{"formula": "tetragonal Ag2GaAlS4", "sg": "I-4", "xc": "GLLB-SC", "computed GLLB-SC direct–fundamental gap difference [eV]": 0.00}
{"formula": "monoclinic strontium orthotellurate (Sr3TeO6)", "sg": "P2_1/c", "xc": "GLLB-SC", "computed GLLB-SC direct–fundamental gap difference [eV]": 0.15}
{"formula": "triclinic As16S17", "sg": "P1", "xc": "GLLB-SC", "computed GLLB-SC direct–fundamental gap difference [eV]": 0.00}